DFT results

## manganese disulfide [Pnnm], +0.75% uniaxial strain along [100]
DFT-PBE results
near-Fermi-level density of states (DOS, window half-width ≈ 0.2 eV): 0.234 states/eV per atom
maximum site-projected spin moment: 1.293 μB
measured: unstrained MnS2 (Pa-3): ordered moment 5 μB (for Mn, 4.2 K)

## Dy3CoGaS7 [P63]
DFT-PBE results
formation enthalpy: -1.8 eV atom⁻¹

## Ni9Ga3C [P4/mmm]
DFT-PBE results
volume per atom: 11 Å3/atom

## Ga₃InSSe₃ [P3m1], at 4.5 GPa
GLLB-SC results
directionally averaged hole effective mass (harmonic mean): 0.262 m_e

## lithium bismuthate [R3̄c]
DFT-r2SCAN results
CBM effective mass: 0.58 m_e

## Mg₂O₇Zn₅ [R3m], +0.5% biaxial strain in the (10-10) plane
MACE-MPA-0+D3(BJ) (machine-learned potential) results
strain-induced change in total energy: 0.362 meV/atom
half-trace of the in-plane stress tensor (compression negative): 0.951 GPa

## Heusler AlFe₂Mn, +0.8% uniaxial strain along [110]
DFT-PBEsol results
remark: not the ground state
crystal density: 7.287 g/cc
⟨dNN⟩: 2.422 Å
smallest first-neighbour distance of manganese: 2.422 Å
maximum first-shell Mn–neighbour separation r_max: 2.436 Å
mean transverse strain ε_trans: -0.175 %

## gallium phosphide [R3̄m]
MACE-MPA-0 (machine-learned potential) results
transverse sound velocity vt of the polycrystalline aggregate: 3.161 km/s
θD from the mean sound velocity: 382.8 K
measured: GaP (F-43m): transverse speed of sound 3.75 km/s; GaP (sphalerite, F-43m): Debye temperature 446 K

## spinel silicon nitride, -0.75% biaxial strain in the (001) plane
r2SCAN+D3(BJ) results
strain-induced change in total energy: 1.923 meV/atom
half-trace of the in-plane stress tensor (compression negative): -4.933 GPa

## AsCaMn₂P [P3m1]
DFT-PBEsol results
calculated energy band gap: 0.0 eV

## CuF₅Mn [P2₁/c]
PBE+U results
cell parameter a: 5.197 Å
b: 9.950 Å
lattice parameter c: 7.399 Å
β angle of the conventional unit cell: 107.7 °

## HgMnS₂ [P3m1], on the lattice of CdHgS2
DFT-PBEsol results
maximum site-projected spin moment: 4.323 μB

## AgIrMoW [Pmm2], -0.8% uniaxial strain along [100]
DFT (LDA) results
calculated energy band gap: 0.0 eV

## GeN₄Si₂ [P2₁/m], +1.2% shear strain between [100] and [010]
PET-OMat-S+D3(BJ) (machine-learned potential) results
strain-induced change in total energy: 0.410 meV/atom
shear component of the stress tensor: 0.950 GPa

## strontium copper tellurate [I4/m], +0.8% biaxial strain in the (001) plane
MACE-MPA-0 (machine-learned potential) results
strain-induced change in total energy: 0.589 meV/atom
half-trace of the in-plane stress tensor (compression negative): 0.873 GPa

## Ba₂O₆PbZr [P4/mmm], at 8 GPa
r2SCANh results
calculated energy band gap: 3.1 eV

## Cd₄Hg₂S₅Se [P3m1]
HSEsol results
calculated energy band gap: 1.1 eV

## Br₄CdPb [P2/m]
DFT-PBE results
CBM effective mass: 0.68 m_e

## HgZnSeTe [R3m], -1% biaxial strain in the (10-10) plane
DFT-PBEsol results
volume per atom: 28 Å3/atom

## MoSSe [P6̄m2], -1.6% uniaxial strain along [1-100]
DFT (LDA) results
strain-induced change in total energy: 3.109 meV/atom
uniaxial stress σ (positive in tension): -3.449 GPa

## Sc2Y2AlN5 [C2/m]
MACE-MPA-0+D3(BJ) (machine-learned potential) results
lowest Γ-point phonon frequency excluding acoustic modes (imaginary reported as negative): -123.7 cm⁻¹

## iron selenide, two-dimensional structure, +0.8% biaxial strain in its plane
PET-OMat-S (machine-learned potential) results
lowest Γ-point phonon frequency excluding acoustic modes (imaginary reported as negative): 126.4 cm⁻¹

## HfSeTe [P-6m2]
DFT-PBEsol results
remark: doubtful: it includes the strain energy of another functional's geometry
formation enthalpy: -0.9 eV atom⁻¹

## PbSeSnTe [P4/mmm], +3% uniaxial strain along [100]
PET-MAD-S 1.6 (machine-learned potential) results
strain-induced change in total energy: 3.341 meV/atom
uniaxial stress σ (positive in tension): 1.163 GPa